Computed values

compound, system, functional, remark, stable charge with the Fermi level at the VBM of Si0.75Ge0.25 [e], stable charge with the Fermi level at the CBM of Si0.75Ge0.25 [e]
S on Si's site with added H near the interface of SiO2 on Si0.75Ge0.25(001) strained to Si, "depth in Si0.75Ge0.25 = 3.9 Å, relative to interface 1", TASK, one site in one model; shallow levels aren't counted, 1, 0.00